Task: estimate the HSE06 on r²SCAN geometries result for an O atom (bonded to 2 In and 1 Ga; 3.05 Å from the defect) at interstitial H (charge +1; as a hydroxyl; nearest metals Ga at 2.4 Å, Ga at 2.5 Å, In at 2.5 Å, In at 2.6 Å and Ga at 3.1 Å) in amorphous In-Ga oxide (In:Ga = 1:1) (remark: such values missed their lab check; a learned potential made the glass).
Answer: NQCC C_Q for ¹⁷O 6.00 MHz

Q: What does HSE06 on r²SCAN geometries give for the intrinsic stacking fault on (111) in InAs (F-43m) (under 2% tensile biaxial strain in the plane) (remark: not checked against measurements; the cell has little or no gap)?
A: The fault energy per unit area is 32.6 mJ/m².

Q: What does HSE06 on r²SCAN+rVV10 geometries give for a wurtzite AlN (0001) slab model (space group P63mc, 2 cation layers, no substrate) (2×2 cell, with 3 × (OH⁻ added on the positive face and H⁺ added on the negative face) per 33 Å² cell, faces named by its polarization as cut) (remark: not checked against measurements; the film left that phase as it relaxed, and what it became depends on the search; the phase may yet survive in DFT; sensitive to the arrangement of H; the k-mesh can miss a band edge)?
A: The ionisation energy of the positively polarised face is 5.41 eV, the VBM depth below the vacuum level of the negative polar face is 4.81 eV, the χ (P⁺ surface) is 1.58 eV, the EA (negative polar face) is 0.98 eV and the computed band gap (counting any surface states) is 3.82 eV.

Task: estimate the PBE0-D3(BJ)//ωB97X-D3(BJ) result for the reactant complex of the gas-phase reaction HN(CH3)2 + SiCl(OSiH3)3 → HCl + Si(OSiH3)3(N(CH3)2) (singlet; second reactant: a molecular model of a chloride; surface modeled: silica) (remark: not checked against measurements).
Answer: ΔH(298 K) relative to separated reactants -27.3 kJ mol⁻¹

Task: estimate the rev-vdW-DF2 result for SiH2F adsorbed on Ru/Si-terminated CsCl-type RuSi(110) (remark: this method missed its lab check).
Answer: formation energy E_f with respect to gaseous HF, SiH₄ and H₂ -2.52 eV

Q: What does r²SCAN + Boltzmann transport with a constant relaxation time give for LaGa₆ (P4/nbm) (r2SCAN-relaxed structure) (remark: this method missed its lab check on Hall coefficients for a constant mean free path; so anisotropic that a polycrystal's value can lie far from the mean)?
A: The ordinary RH at 295 K (H ∥ a, low-field limit, negative if electron-like) is -12.0 ×10⁻¹⁰ m³/C, the low-field ordinary RH (295 K, H ∥ c) is -3.14 ×10⁻¹⁰ m³/C and the ordinary Hall effect (OHE) coefficient averaged over orientations at 295 K (weak field, negative for electrons) is -9.03 ×10⁻¹⁰ m³/C.

Q: What does a mean-field microkinetic model on r²SCAN+rVV10//rev-vdW-DF2 (worse than guessing on published processes) give for thermal ALD of TaSi2 on Si-terminated TaSi2(10-12) from TaCp(CO)4, then SiH4, then H2 (doses: 10 Pa for 2 s then 100 Pa for 10 s then 100 Pa for 10 s, with 5 s purges) (remark: this model missed its lab check; the model has no sink for the precursor's carbon, so any that stays limits growth; saturation is unsure, as dense layers rebuild the surface; no growth of TaSi2, with solid SiC favoured; that may be false, as this functional puts deposition too far uphill)?
A: The net growth per cycle (GPC) of Si at 200 °C is 0.00 atoms/nm², the net growth per cycle (GPC) of Ta at 200 °C is 0.00 atoms/nm², the net growth per cycle (GPC) of Si at 300 °C is 0.00 atoms/nm², the net growth per cycle (GPC) of Ta at 300 °C is 0.00 atoms/nm², the net growth per cycle (GPC) of Si at 400 °C is 0.00 atoms/nm² and the net growth per cycle (GPC) of Ta at 400 °C is 0.00 atoms/nm².

Task: estimate the ωB97M-V//ωB97X-D3(BJ) result for the gas-phase dissociation SiF2(NHtBu)⁺ → SiF2 + NHtBu⁺ (rearranged) (remark: not checked against measurements).
Answer: dissociation energy at 0 K 0.15 eV

Task: estimate the HSE06 result for H_O in orthorhombic Hf₀.₅Zr₀.₅O₂ between TiN(111) electrodes with 5.6 extra O per nm² (in orthorhombic Hf₀.₅Zr₀.₅O₂, 8.0 Å from the outermost electrode plane at interface 1, site coordinated by 2 Hf and 1 Zr, 6.3×10¹³ cm⁻²) (remark: one site in one model; the defect moves or rebonds away from this site; includes another atom's leaving its site; includes a false magnetism of the electrode).
Answer: equilibrium defect charge state at the electrode's Fermi level -1 e, electrons donated by the defect to the electrode (Bader) -0.46, d(H–Zr), shortest bond of the H atom 2.03 Å and Bader partial charge of H -0.53 e

Task: estimate the transition-state theory on optB88-vdW//r²SCAN+rVV10 result for the reaction [C4H9O3P]H* + Ru(EtCp)2 → [C4H9O3P]Ru(EtCp)* + EtCpH (Ru(EtCp)2 = bis(ethylcyclopentadienyl)ruthenium) at a full inhibitor layer of butylphosphonic acid (bound by BuPO3H2 → PC4H10O3* + ½ H2; 5.6 per nm²) on pristine TiN(100) (supercell area 1.78 nm², p_gas = 10 Pa) (remark: not checked against measurements; from a constrained structure, not a true saddle; with estimated vibrations).
Answer: log10 of the reactive sticking coefficient at 250 °C -88.7

Q: What does ωB97M-V//ωB97X-D3(BJ) give for the ionizing collision of an electron with a free BiOCl molecule producing BiCl + O⁺ + 2e (remark: not checked against measurements)?
A: The thermochemical threshold Eth(0 K) is 17.05 eV.

Q: What does RPBE//rev-vdW-DF2 give for CO₂ on β-Mo₂N(001) with both Mo and N atoms in the terminating layer (remark: the same calculation in rev-vdW-DF2 missed its lab check)?
A: The ΔE_ads (negative for stable adsorption) is -0.96 eV and the formation energy E_f with respect to gaseous H₂O, CH₄ and H₂ is 1.06 eV.